Simulation summary

[HISS+SOC] (010)-oriented orthorhombic PdAu₄Al surface in Amm2, 6.0-Å-thick slab: computed VBM–CBM gap = 0.00 eV
[r²SCAN] tetragonal Hg₂SiS₄ in I4̄2m: computed VBM–CBM gap = 1.48 eV
[GGA-PBEsol] (100)-oriented orthorhombic CsLi₂Sb surface in Pmmn, 9.5-Å-thick slab: computed VBM–CBM gap = 1.10 eV
[HSE12s] (112̄0)-oriented rhombohedral IrRh₂Pt surface in R3̄m, 6.8-Å-thick slab: computed VBM–CBM gap = 0.00 eV
[HSE] orthorhombic Zn₇S₃Te₄ in Imm2: computed VBM–CBM gap = 1.63 eV
[HSE] YScAlN3 in Cm: computed VBM–CBM gap = 1.72 eV
[HSE] (101)-oriented tetragonal La₄PdNi surface in P4/mcc, 7.1-Å-thick slab: computed VBM–CBM gap = 0.00 eV
[DD-RSH-CAM] trigonal Bi₂S₃ in P31c: computed VBM–CBM gap = 1.02 eV [lab value: Bi2S3 (orthorhombic, Pnma): band gap = 1.3 eV]
[HSE] (112̄0)-oriented hexagonal ZnMoN₂ surface in P6₃mc, 4.3-Å-thick slab: computed VBM–CBM gap = 0.71 eV
[HSE12] (110)-oriented orthorhombic HgGeSe surface in Pmn2₁, 16.6-Å-thick slab: computed VBM–CBM gap = 0.30 eV
[GGA-PBEsol] hexagonal Sr₂Ag₃In₆ in P6̄2m: computed VBM–CBM gap = 0.00 eV
[LDA] (110)-oriented monoclinic K₂SCl₆ surface in C2/m, 11.1-Å-thick slab: computed VBM–CBM gap = 2.14 eV